Simulation summary

Compound	Space group	Method	Stabilization energy of the best altermagnetic state over the best non-altermagnetic state [meV per magnetic atom]
Ce<sub>2</sub>Cl<sub>4</sub>F	Ama2	r2SCAN+U	-0.9